Within HSE06 ΔSCF on r²SCAN+rVV10 geometries, a Ru atom (in a molecule with no bond to the surface; bonded to 7 C) of intact adsorbed tricarbonyl(2,3-dimethylbutadiene)ruthenium on a-Al₂O₃ functionalized with OH at 7.2 groups/nm² (coverage = 0.90/nm2) (remark: its lab check passed, but had no case like this; one small patch, and a learned potential made the glass; the surface is metastable, as it has a lower form; its calibration, in a metal, may not carry over; less sure for a transition metal in a compound) is found to have a core-level Ru 3d5/2 binding energy (from the vacuum level of the adsorbate-free surface, calibrated to one measured line) of 287.05 eV.
A Ru atom (in a molecule with no bond to the surface; bonded to 8 C) of intact adsorbed RuCpEt(CO)2 on (101) surface of α-cristobalite SiO₂ with a single-silanol density of 4.9 nm⁻² (coverage = 0.61/nm2) was studied in r²SCAN ΔSCF on r²SCAN+rVV10 geometries (remark: its lab check passed, but had no case like this; its calibration, in a metal, may not carry over; less sure for a transition metal in a compound), where its core-level Ru 3d5/2 binding energy (from the vacuum level of the adsorbate-free surface, calibrated to one measured line) equals 287.55 eV.
Within PBEsol ΔSCF on r²SCAN+rVV10 geometries, a surface Ru atom (bonded to O and 9 Ru, and to O of the adsorbate; 1.1 Å below the adsorbate-free surface's top heavy atom) beside intact adsorbed 2,2,6,6-tetramethyl-3,5-heptanedione (enol) on 0.25 ML O(hcp)/Ru(0001)-(2×2) (coverage = 0.57/nm2) (remark: its lab check passed, but had no case like this) is found to have a core-level Ru 3d5/2 binding energy (from the Fermi level, calibrated to one measured line) of 280.10 eV and a core-level Ru 3d5/2 binding-energy shift (relative to the substrate's own line) of 0.10 eV.